With MACE-MPA-0+D3(BJ) (machine-learned potential), we obtain for ordered InSe$_{0.5}$S$_{0.5}$ (R3m, No. 160) (remark: without LO-TO splitting) a highest zone-center phonon of 273 cm-1. With PBE, we obtain for cubic SrZrO3 (Pm-3m) (remark: without LO-TO splitting) a highest zone-center phonon of 539 cm-1. Calculations on AgAl$_{3}$ (Pm-3m, No. 221) (on the lattice of CuAl3) with PBEsol (remark: without LO-TO splitting) yield a highest zone-center phonon of 349 cm-1. Calculations on Sr$_{3}$CoFe$_{2}$O$_{6}$ (P4/mmm, No. 123) with SevenNet-l3i5 (machine-learned potential) (remark: without LO-TO splitting) yield a highest zone-center phonon of 414 cm-1.